Computed values

| crystal | space group | method | bulk modulus [GPa] | experimental value |
|---|---|---|---|---|
| monoclinic Ba4 O11 Si4 | P2$_{1}$, no. 4 | r²SCAN | 62 | - |
| monoclinic copper molybdate | Cm, no. 8 | r²SCAN | 60 | CuMoO4 (γ, P-1): bulk modulus 68 GPa (third-order Birch-Murnaghan fit, B' = 3.1, high-pressure powder XRD) |
| tetragonal indium tellurate | P4$_{2}$/mnm, no. 136 | r²SCAN | 184 | - |
| spinel MnSc$_{2}$S$_{4}$ | - | r²SCAN | 76 | - |